Calculated properties

Crystal & Case & Method & Remark & Result \\
\hline
monoclinic ZrO$_2$ & selenium replacing oxygen (Se$_{\mathrm{O}}$), charge +1, spin 1/2, on the O site with 3 Zr at a mean 2.09 Å, about C1 symmetry & r2SCAN on HSE06 geometries & this charge is never the stable one & total spin population on the O atoms 0.44 electrons; total spin population on the Se atoms 0.51 electrons; total spin population on the Zr atoms 0.05 electrons \\
rutile (TiO$_2$) & platinum replacing titanium (Pt$_{\mathrm{Ti}}$), charge -1, spin 1/2, about D2h symmetry & r2SCAN on HSE06 geometries & - & total spin population on the O atoms 0.11 electrons; total spin population on the Pt atoms 0.38 electrons; total spin population on the Ti atoms 0.52 electrons \\